DFT results

## PbIn2Y (P4/mmm, No. 123)
r²SCAN results
energy liberated on incorporation of N2: 4.77 eV per molecule
gravimetric N2 uptake in the first step: 0.9 %

## (100) ordered InAs0.5P0.5 surface (P-4m2, No. 115)
r²SCAN results
E_surf: 0.64 J/m2